DFT results

Calculations on the Langmuir–Hinshelwood step N(CH3)2* + N2H4* → HN(CH3)2* + NH2NH* on Mo(321) with optB88-vdW//rev-vdW-DF2 (remark: the same calculation in rev-vdW-DF2 missed its lab check; a much lower path may exist) yield a barrier height from the separately adsorbed reactants of 1.12 eV.